Crystal, Symmetry, Case, Theory, Result, experiment
ZrHfO2Se2, Pmm2, external pressure of 8 GPa, PBEsol, cell parameter a 3.854 Å; cell length b 3.859 Å; lattice constant c 7.347 Å; mass density 6.985 g/cc; average nearest-neighbor distance ⟨d_NN⟩ 2.178 Å; shortest center-to-vertex distance in the Hf coordination polyhedron 1.948 Å, -
Ni2Ge, P-62m, -, r2SCAN, enthalpy of formation -0.28 eV per atom, Ni2Ge (Pnma): formation enthalpy -110.1 kJ/mol